DFT results

With rev-vdW-DF2//r2SCAN+rVV10, we obtain for the reaction [C4H9S]* + MoCl5 → Cl* + [C4H9S]MoCl4 at a full inhibitor layer of butanethiol (bound by BuSH → C4H9S* + ½ H2; 5.3 per nm²) on W(110) surface covered by half a monolayer of oxygen on triply coordinated sites in a (2×1) pattern (1.70 nm² supercell) (remark: not checked against measurements; a higher saddle may lie on the way; an inhibitor lifts off the surface, over an unknown barrier; from a constrained structure, not a true saddle; the adsorbed precursor is ionized, so this holds only at about one per cell) an energy barrier with respect to the adsorbed state of 1.70 eV. Calculations on the reaction O-[C3H9Si]* + Ni(dmap)2 → O-Ni(dmap)* + [C3H9Si]dmap (Ni(dmap)2 = bis(1-dimethylamino-2-propoxo)nickel) at a full inhibitor layer of (dimethylamino)trimethylsilane (bound by SiMe3(NMe2) + H* → SiC3H9* + C2H7N; 2.8 per nm²) on a-SiO2 with a surface OH coverage of 4.1 per nm² (1.45 nm² supercell) with ωB97M-V//r2SCAN+rVV10 (remark: not checked against measurements; a higher saddle may lie on the way; crowded by its periodic images; one patch of a glass that a learned potential made; the slab has a lower form) yield an energy barrier with respect to the adsorbed state of 2.22 eV. With r2SCAN+rVV10, we obtain for the reaction Ru(tmm)(CO)3 → Ru(tmm)(CO)2* + CO (Ru(tmm)(CO)3 = tricarbonyl(trimethylenemethane)ruthenium) on Si(100)-(2×1), with one NH2 and one H on each dimer, and every NH2 on the same side of the row (1.18 nm² cell) (remark: this method missed its lab check on barriers) an energy barrier with respect to the adsorbed state of 1.71 eV and a saddle-point energy relative to the isolated reactants of 1.21 eV. Calculations on the reaction Ta(NtBu)(NMe2)3 → C10H26N4Ta* + H* (by C-H scission; Ta(NtBu)(NMe2)3 = (tert-butylimido)tris(dimethylamido)tantalum) at a full inhibitor layer of (dimethylamino)trimethylsilane (bound by SiMe3(NMe2) → SiC5H14N* + ½ H2; 1.9 per nm²) on clean ruthenium (0001) surface (1.57 nm² supercell) with rev-vdW-DF2//r2SCAN+rVV10 (remark: not checked against measurements; an unconfirmed saddle; the inhibitors move aside, over an unknown barrier) yield an energy barrier with respect to the adsorbed state of 1.58 eV. Calculations on the reaction F* + MoO2Cl2 → MoO2FCl2* (bound by one of its O in the place of that F) on amorphous HfO2 bearing 6.7 fluorine atoms per square nanometer (1.19 nm² supercell) with HSE06-D3(BJ)//r2SCAN+rVV10 (remark: r2SCAN+rVV10 missed its lab check on barriers; a lower path may exist; includes a rearrangement of the surface; one patch of a glass that a learned potential made; the slab has a lower form) yield an energy barrier with respect to the adsorbed state of 1.55 eV. Calculations on the reaction Hf(NO3)4 → Hf(NO3)3* + NO3* on (0001) surface of wurtzite CoO bearing 5.7 bridging OH groups per square nanometre, representing cobalt native oxide (1.40 nm² supercell) with optB88-vdW//r2SCAN+rVV10 (remark: r2SCAN+rVV10 missed its lab check on barriers; a lower path may exist; includes a rearrangement of the surface; the adsorbed molecule has a nearly broken bond; this method nearly closes the oxide's gap) yield an energy barrier with respect to the adsorbed state of 0.82 eV. With HSE06-D3(BJ)//r2SCAN+rVV10, we obtain for the reaction Ge-H* + MoOCl4 → Ge-MoOCl3* + HCl on Si0.5Ge0.5(100)-2×1 surface with one hydrogen atom bonded to each end of every dimer (1.22 nm² supercell) (remark: r2SCAN+rVV10 missed its lab check on barriers; an electron probably moves on adsorption; its electronic state is in doubt; one random arrangement of the alloy) an energy barrier with respect to the adsorbed state of 0.95 eV. Calculations on the reaction N-H* + Hf(NEtMe)4 → N-Hf(NEtMe)3* + HNEtMe (Hf(NEtMe)4 = tetrakis(ethylmethylamido)hafnium) on TiN(111) capped with a complete NH layer in place of the next N layer (1.47 nm² supercell) with rev-vdW-DF2//r2SCAN+rVV10 (remark: r2SCAN+rVV10 missed its lab check on barriers; from a constrained structure, not a true saddle) yield an energy barrier with respect to the adsorbed state of 1.13 eV and a saddle-point energy relative to the isolated reactants of 0.29 eV.